DFT results

Crystal, Space group, System, Theory, Remark, Cell volume per atom [A^3/atom]
FeCuCaGe₂, I4̄m2, (001) plane strained biaxially by -2.4%, DFT-PBEsol, not the ground state, 16.4
LaPtAsO, P4/nmm, -, MACE-MPA-0 (machine-learned potential), -, 18.2